Calculated properties

Calculations on hexagonal Cs3N3Os [P63/m] with r2SCAN+rVV10 yield a n(Cs 5p) per atom summed over filled states of 5.9, a normalized first moment of the occupied Cs 5p projected density of states about the VBM of -8.11 eV, a n(Os 5d) per atom summed over filled states of 5.4, a normalized first moment of the occupied Os 5d projected density of states about the VBM of -3.16 eV, a n(N 2p) per atom summed over filled states of 4.1 and a normalized first moment of the occupied N 2p projected density of states about the VBM of -1.66 eV.
Calculations on Na2InGaBr4 [P2/m] with r2SCAN+rVV10 yield an energy offset between the first and second valence bands of 0.61 eV.
Calculations on hexagonal GeMg2 [P-62m] with r2SCAN meta-GGA yield an optical absorption per unit volume of a small spherical particle in water between 400 and 700 nm of 7.1 μm²/μm³ and an optical absorption per unit volume of a small spherical particle in water between 700 and 1350 nm of 2.6 μm²/μm³.
With r2SCAN meta-GGA, we obtain for Ca4ReN5 [I4] an in-plane (ab) hole effective mass of 5.0 m₀ and a mh* along c of 3.7 m₀.
Calculations on tetragonal Ag6GeO8S [I41/amd] with r2SCAN meta-GGA yield an EFG tensor eigenvalue Vzz for Ge of 0.74 ×10²¹ V/m², an asymmetry parameter of the electric field gradient at Ge of 0.00, an absolute value of eQV_zz/h at the germanium nucleus of 3.48 MHz, a maximum germanium nuclear quadrupole resonance (NQR) frequency of 0.581 MHz, an EFG tensor eigenvalue Vzz for S of 0.17 ×10²¹ V/m² and an asymmetry parameter of the electric field gradient at S of 0.00.
Calculations on monoclinic F6LiPdSr [C2] with r2SCAN meta-GGA yield an energy above the convex hull of 40 meV/atom, an E_coh per atom of 4.18 eV/atom and a D_calc of 4.11 g/cm^3.
Calculations on monoclinic La6Sb3Se2Te [C2/m] with r2SCAN+rVV10 yield an occupied Se 4p band centre relative to EF of -4.27 eV.
Calculations on monoclinic IrPdSb [P21/m] with r2SCAN meta-GGA yield an absolute value of eQV_zz/h at the antimony nucleus of 196 MHz and a maximum antimony nuclear quadrupole resonance (NQR) frequency of 58.6 MHz.
With r2SCAN meta-GGA, we obtain for tetragonal AuMg4Sn3 [P4/mmm] a N(EF) including spin-orbit coupling of 0.35 per eV per atom.
Calculations on hexagonal CuGeHf [P63/mmc] with r2SCAN meta-GGA yield a formation enthalpy of -0.5 eV/atom.
Calculations on hexagonal InPd2Sb [P-6m2] with r2SCAN meta-GGA yield a Fermi-level density of states of 0.47 per eV per atom.
Calculations on orthorhombic Al2Ga3Sc3 [Cmcm] with r2SCAN meta-GGA yield an elastic stiffness C44 of 47.1 GPa, an elastic stiffness C55 of 61.2 GPa and an elastic stiffness C66 of 63.8 GPa.